- alpha-VIr (0 1 0) (space group #65), outermost layer Ir, subsurface Ir and, on the other side, outermost layer 2 V, subsurface Ir: r²SCAN surface energy γ̄ (mean of top and bottom surfaces) 3.25 J/m², directionally averaged mean tensile surface stress f 1.6 N/m
- maricite-type AgMgVO4, magnesium antisite on the vanadium site: HSE (2+/+) level relative to the valence band maximum 0.29 eV, (2+/+) level's depth below the conduction band minimum 3.53 eV, (+/0) level relative to the valence band maximum 0.90 eV, (+/0) level's depth below the conduction band minimum 2.92 eV, (0/-) level relative to the valence band maximum 1.12 eV, (0/-) level's depth below the conduction band minimum 2.70 eV
- Ca2NiRuO6 (2 0 -1) (space group #12), outermost layer a half layer of O, subsurface a half layer of Ru, a half layer of O and Ca, from the bulk band edges: r²SCAN ionisation energy 5.71 eV
- SmSF (1 0 1) (space group #129), outermost layer S, subsurface F: r²SCAN vertical relaxation of surface sulfur (negative towards the centre of the slab) -0.01 Å
- franklinite (ZFO): r2SCAN+U energy above the convex hull 0.0 meV per atom, density ρ 5.31 g cm⁻³; vs expt.: density 5.21 g/cm³ (franklinite)
- Sr3ZnCoO6 (space group #15), neutral oxygen vacancy, at (0.07, 0.34, 0.04), Wyckoff 8f, μ_O at the O-rich limit: r2SCAN+U formation energy 2.11 eV
- ordered Ga0.5Al0.5P (space group #122), magnesium atom occupying an aluminum lattice site, growth conditions most conducive to defect formation: r2SCAN with HSE06 band edges defect formation energy of the 0 charge state for E_F at the valence band edge 1.69 eV, defect formation energy of the -1 charge state for E_F at the valence band edge 1.77 eV
- M-yttrium tantalate, chlorine atom occupying an oxygen lattice site, 8f (0.16, 0.29, 0.66), growth conditions giving the lowest defect formation energy: r2SCAN with HSE06 band edges (remark: further charges may be stable) defect formation energy of the +1 charge state for E_F at the valence band edge -1.66 eV, defect formation energy of the 0 charge state for E_F at the valence band edge 2.60 eV, defect formation energy of the -1 charge state for E_F at the valence band edge 7.38 eV
- Sn5(BF4)F9 (space group P21/c), In on Sn's site, site 4e at 0.38 0.16 1.0: r2SCAN+rVV10 with HSE06 band edges zero-phonon line (ZPL) for electron capture at q = 0 3.16 eV, Franck–Condon shift for electron capture at charge 0 1.63 eV, ⟨ħω⟩ (e⁻ capture, initial q = 0) 45 meV, lower bound on the Huang–Rhys factor S for electron capture in charge state 0 36.3, classical NMP barrier (e⁻ capture, initial charge state 0) 0.36 eV, luminescence peak if a centre of charge 0 captures an electron radiatively 1.53 eV
- stannite copper cadmium germanium selenide, germanium antisite on the copper site: r2SCAN with HSE06 band edges (remark: further charges may be stable) zero-phonon line (ZPL) for electron capture at q = +2 0.64 eV, Franck–Condon shift for electron capture at charge +2 0.23 eV, luminescence peak if a centre of charge +2 captures an electron radiatively 0.41 eV, PL band width W(300 K) for electron capture by the +2 state 0.26 eV
- YRhIr (1 0 1) (space group #74), outermost layer a half layer of Y, subsurface Rh2Ir: r²SCAN work function φ 2.98 eV
- silver tellurite (space group #14), antimony atom occupying a tellurium lattice site: HSE (remark: further charges may be stable) (0/-) level relative to the valence band maximum 0.70 eV, (0/-) level's depth below the conduction band minimum 2.42 eV
- CoGa3 (space group #136), Al in dilute solid solution: r²SCAN (remark: it replaces Ga; with a chemical potential of -0.14 eV for the replaced atom) heat of solution with respect to the pure elemental solute -0.35 eV
- ordered ZnSe0.75S0.25 (space group #215), interstitial zinc (Zn_i) diffusion, ion charge: 2, path: the easiest: HSE06 on a learned potential's paths migration energy 0.71 eV
- LaZn2InAl (1 0 1) (space group #119), outermost layer Zn, subsurface In: r²SCAN work function φ 4.40 eV
- ordered Cd0.25Zn0.75Te (space group #215), one cadmium and one zinc atom with their lattice sites swapped, charge: 0: r2SCAN+rVV10 swap energy ΔE_swap for two nearby atoms -0.06 eV